Computed values

Sc5Mg4Au (P4/mmm) / r²SCAN / resistivity times mean free path along worst axis 19.9 ×10⁻¹⁶ Ω m² / spin polarisation of current -5 %
monoclinic Al4CoB2O10 (P21/c) / r2SCAN+U / bulk over shear modulus 1.58 / longitudinal sound speed 10.2 km/s / transverse sound speed 6.00 km/s / mean sound speed 6.65 km/s / Debye temperature 976 K / minimum lattice thermal conductivity 3.0 W/(m K)
cubic IrPS (P213) / r²SCAN / mean Bader charge (Ir) 0.20 e / mean Bader charge (P) 0.34 e / mean Bader charge (S) -0.53 e
orthorhombic RuY5Ge2 (Pnma) / r²SCAN / states at the Fermi level 0.55 per eV per atom
tetragonal Sn5La2Ge (I4mm) / r²SCAN / states at Fermi level with spin-orbit coupling 0.39 per eV per atom
orthorhombic IrCo3Zr4 (Pmmm) / r²SCAN / elastic constant (C44) 66.6 GPa / elastic constant (C55) 67.7 GPa / elastic constant (C66) 69.6 GPa
cubic Laves phase Ni2Zr / r²SCAN / unscreened plasma energy of free electrons 3.46 eV / lowest plasmon 8.50 eV / plasmonic quality −ε1/ε2 at 633 nm 0.50 / sunlight absorbed by an opaque piece 35 % / daylight through a 10 nm film 21 % / mean interband ε2 from 800 to 2500 nm 56
SnGe2TeSe2 (Cmc21) / r2SCAN+rVV10 / mean Bader basin volume (Sn) 23.8 Å³ / mean Bader basin volume (Ge) 22.2 Å³ / mean Bader basin volume (Te) 34.7 Å³ / mean Bader basin volume (Se) 31.1 Å³